{"formula": "NiCp(NO) adsorbed on Ni-terminated δ-Ni2Si(100) (axes b < a < c) precovered with 13.4 Si per nm²", "case": "1.05 nm² cell", "xc": "rev-vdW-DF2", "remark": "an adsorbed state may be short-lived", "adsorbate N–O bond length [Å]": 1.46}